Ti2NbVS8 (Pmmm, no. 47), +1.5% shear strain between [010] and [100] / PBE / average nearest-neighbor distance 2.368 Å / minimum distance from S to its nearest neighbors 2.326 Å / maximum distance from S to its first-shell neighbors 2.547 Å
Sc2Se2Te, sheet, on the lattice of Ga2Se2Te / LDA / average nearest-neighbor distance 2.616 Å / out-of-plane distance between the outermost atoms 6.684 Å / avg. NN distance at the Sc site (3 neighbors) 2.538 Å
L10 PtPd, +1.5% biaxial strain in the (001) plane, other dimensions held / PBE / average nearest-neighbor distance 2.812 Å / minimum distance from Pt to its nearest neighbors 2.812 Å / maximum distance from Pt to its first-shell neighbors 2.835 Å
MnFePt (Fmm2), -4.5% uniaxial strain along [001], other dimensions held / PBE / average nearest-neighbor distance 2.496 Å / minimum distance from Fe to its nearest neighbors 2.433 Å / maximum distance from Fe to its first-shell neighbors 2.694 Å
HfTi5N6 (P-6m2, no. 187), on the lattice of HfZr5N6 / r2SCAN / average nearest-neighbor distance 2.281 Å / avg. NN distance at the Ti site (6 neighbors) 2.285 Å
ZrTa3Ge4 (Pmm2, no. 25), on the lattice of ZrTa3Si4 / PBE / average nearest-neighbor distance 2.655 Å / avg. NN distance at the Ge site (10 neighbors) 2.819 Å
ordered W0.5Mo0.5SSe, two-dimensional crystal, +1.5% biaxial strain in its plane / PBE / average nearest-neighbor distance 2.469 Å / out-of-plane distance between the outermost atoms 3.344 Å / minimum distance from S to its nearest neighbors 2.428 Å / maximum distance from S to its first-shell neighbors 2.433 Å
ReNCl4 (I4, no. 79), +2.4% uniaxial strain along [001], other dimensions held / r2SCAN+rVV10 / average nearest-neighbor distance 2.086 Å / minimum distance from Re to its nearest neighbors 1.672 Å / maximum distance from Re to its first-shell neighbors 1.672 Å
C, sheet, -2% uniaxial strain in its plane, at right angles to a shortest lattice vector / PBEsol / average nearest-neighbor distance 1.397 Å / out-of-plane distance between the outermost atoms 0.000 Å / minimum distance from C to its nearest neighbors 1.397 Å / maximum distance from C to its first-shell neighbors 1.413 Å / in-plane lateral strain 0.400 %
VNbO4, two-dimensional crystal / LDA / average nearest-neighbor distance 1.930 Å / out-of-plane distance between the outermost atoms 2.281 Å / a-axis lattice constant 2.801 Å / unit-cell edge length b 4.879 Å / avg. NN distance at the O site (3 neighbors) 1.980 Å
In2AlAs2Sb (Imm2, no. 44), +1.5% shear strain between [010] and [001] / PBE / average nearest-neighbor distance 2.628 Å / minimum distance from Al to its nearest neighbors 2.548 Å / maximum distance from Al to its first-shell neighbors 2.682 Å
WPtSi (Amm2), on the lattice of WNiSi / PBE / average nearest-neighbor distance 2.420 Å / Pt-site bond distance averaged over the first neighbor shell 2.521 Å